Calculated properties

Formula, System, Theory, Remark, Switching barrier [meV per formula unit], "Energy of the reversed state relative to the start, with the dopants left in place [meV per formula unit]", Spontaneous polarization (half the charge switched along c) [μC/cm²], Spontaneous polarization (normal to the film) [μC/cm²]
Ti-doped polar orthorhombic HfO2 (Pca2₁) with Ti on 12.5% of cation sites, "(111) film with εxx = εyy = 0% in the film plane, one Hf28Ti4O64 SQS supercell, homogeneous reversal via space group Pbcm, O atoms traversing the cation planes", r²SCAN+rVV10, not checked against measurements, 137.2, -0.2, 69.7, 40.6